Simulation summary

Compound  Space group  Case  Method  Remark  Volume per atom [A^3/atom]
Nb4Co6SiGe  P-6m2  2 + 2 superlattice  MACE-MPA-0 (machine-learned potential)  -  13.0
KAu2As  I-42d  -  HSE06  doubtful  33.5